Calculated properties

At the r²SCAN+rVV10 level, orthorhombic ZnY₄Te₃ (No. 63) shows a largest local moment of 0.13 μB, a saturation magnetization of 0.03 T, an abs((N_↑ − N_↓)/(N_↑ + N_↓)) at EF of 18 % and a min(E_non-FM) − EFM of 9 meV per magnetic atom.
According to r²SCAN+U, orthorhombic CdMg₁₄CuO₁₆ (No. 47) has a largest local moment of 0.66 μB, a saturation magnetization of 0.00 T and a min(E_non-FM) − EFM of -32 meV per magnetic atom.
At the r²SCAN level, tetragonal IrCrO₄ (No. 109) (remark: the magnetic order is undecided) shows a largest local moment of 2.01 μB, a saturation magnetization of 0.21 T, an abs((N_↑ − N_↓)/(N_↑ + N_↓)) at EF of 1 % and a min(E_non-FM) − EFM of 2 meV per magnetic atom.
According to r²SCAN, double perovskite OsPr₂LiO₆ (remark: 4f moments left out) has a largest local moment of 1.34 μB, a saturation magnetization of 0.00 T and a min(E_non-FM) − EFM of -21 meV per magnetic atom.
According to r²SCAN, monoclinic AlMn₅ (No. 12) has a largest local moment of 3.72 μB, a saturation magnetization of 0.00 T and an abs((N_↑ − N_↓)/(N_↑ + N_↓)) at EF of 0.00 %.
At the r²SCAN level, orthorhombic Rh₂Sr₃O₇ (No. 68) (remark: the magnetic order is undecided) shows a largest local moment of 0.52 μB, a saturation magnetization of 0.15 T, an abs((N_↑ − N_↓)/(N_↑ + N_↓)) at EF of 100 % and a min(E_non-FM) − EFM of 1 meV per magnetic atom.
According to revTPSS, K2NiF4-type RuSr₂O₄ has a largest local moment of 0.62 μB, a saturation magnetization of 0.00 T, an abs((N_↑ − N_↓)/(N_↑ + N_↓)) at EF of 0.00 % and a min(E_non-FM) − EFM of -22 meV per magnetic atom.
At the r²SCAN level, monoclinic VSnO₄ (No. 12) shows a largest local moment of 0.87 μB, a saturation magnetization of 0.17 T and a min(E_non-FM) − EFM of 10 meV per magnetic atom.
At the r²SCAN level, orthorhombic ZnDy₄S₂ (No. 63) (remark: 4f moments left out; the magnetic order is undecided) shows a largest local moment of 0.04 μB, a saturation magnetization of 0.03 T and an abs((N_↑ − N_↓)/(N_↑ + N_↓)) at EF of 3 %.
According to r²SCAN, tetragonal Ni₃Fe₇ (No. 123) has a largest local moment of 2.90 μB, a saturation magnetization of 2.18 T, an abs((N_↑ − N_↓)/(N_↑ + N_↓)) at EF of 59 % and a min(E_non-FM) − EFM of 25 meV per magnetic atom. Experimentally, Fe0.7Ni0.3 (alloy, fcc, Fm-3m) has a saturation moment per atom of 1.16 μB (powder, 5 K, 5 μm single-crystal particles, magnetization curve extrapolation).
At the r²SCAN level, monoclinic RuLiO₂ (No. 12) shows a largest local moment of 0.64 μB, a saturation magnetization of 0.00 T and a min(E_non-FM) − EFM of -1 meV per magnetic atom.
According to r²SCAN, Co2VSn (Fm-3m) has a largest local moment of 1.20 μB, a saturation magnetization of 0.66 T, an abs((N_↑ − N_↓)/(N_↑ + N_↓)) at EF of 100 % and a min(E_non-FM) − EFM of 82 meV per magnetic atom. Experimentally, it has a saturation moment per atom of 0.302 μB (L2_1 Heusler).
At the r²SCAN level, hexagonal GaFe₃Ta₂ (No. 194) shows a largest local moment of 2.24 μB, a saturation magnetization of 0.00 T, an abs((N_↑ − N_↓)/(N_↑ + N_↓)) at EF of 0.00 % and a min(E_non-FM) − EFM of -21 meV per magnetic atom.
At the HSE level, MgCrP2O7 (C2) (remark: the magnetic order is undecided) shows a largest local moment of 3.21 μB, a saturation magnetization of 0.00 T and a min(E_non-FM) − EFM of -1 meV per magnetic atom.
According to r²SCAN, VNiGe (Pnma) has a largest local moment of 1.72 μB, a saturation magnetization of 0.00 T, an abs((N_↑ − N_↓)/(N_↑ + N_↓)) at EF of 0.00 % and a min(E_non-FM) − EFM of -109 meV per magnetic atom.
At the r²SCAN level, A15 PtTi₃ (remark: the magnetic order is undecided) shows a largest local moment of 0.42 μB, a saturation magnetization of 0.09 T, an abs((N_↑ − N_↓)/(N_↑ + N_↓)) at EF of 3 % and a min(E_non-FM) − EFM of -8 meV per magnetic atom.
According to r²SCANh, tetragonal Mo₂WO₆ (No. 136) has a largest local moment of 1.35 μB and a saturation magnetization of 0.00 T.
At the r²SCAN+U level, MgMoF6 (R-3) (remark: the magnetic order is undecided) shows a largest local moment of 1.13 μB, a saturation magnetization of 0.22 T and a min(E_non-FM) − EFM of 0.0 meV per magnetic atom.
At the r²SCAN level, orthorhombic CuSeO₄ (No. 62) shows a largest local moment of 0.69 μB, a saturation magnetization of 0.00 T and a min(E_non-FM) − EFM of -12 meV per magnetic atom. Measurements on it find an ordered moment of 0.9 μB (for Cu, 7.2 K).
At the r²SCAN level, Mn7Pd9 (I4/mmm) shows a largest local moment of 4.17 μB, a saturation magnetization of 0.22 T, an abs((N_↑ − N_↓)/(N_↑ + N_↓)) at EF of 28 % and a min(E_non-FM) − EFM of -149 meV per magnetic atom.
According to r²SCAN+U, MgV5O12 (P1) (remark: the magnetic order is undecided) has a largest local moment of 1.49 μB, a saturation magnetization of 0.14 T and a min(E_non-FM) − EFM of 1 meV per magnetic atom.
At the r²SCAN level, MnCoAs (Pnma) shows a largest local moment of 3.69 μB, a saturation magnetization of 0.90 T, an abs((N_↑ − N_↓)/(N_↑ + N_↓)) at EF of 7 % and a min(E_non-FM) − EFM of 31 meV per magnetic atom.
According to r²SCAN, cubic WTi (No. 227) has a largest local moment of 0.66 μB, a saturation magnetization of 0.30 T, an abs((N_↑ − N_↓)/(N_↑ + N_↓)) at EF of 23 % and a min(E_non-FM) − EFM of 7 meV per magnetic atom.
According to r²SCAN, YMn8Fe4 (Cm) has a largest local moment of 3.58 μB, a saturation magnetization of 0.09 T, an abs((N_↑ − N_↓)/(N_↑ + N_↓)) at EF of 11 % and a min(E_non-FM) − EFM of -165 meV per magnetic atom.